Ca2Pd2Sn3 (space group C2/m) / r²SCAN / bulk elastic modulus 70 GPa
ZrPd5Si (space group P4/mmm) / r²SCAN / real relative permittivity (n² − k²) at 633 nm 13 / imaginary part of the dielectric function at 633 nm 31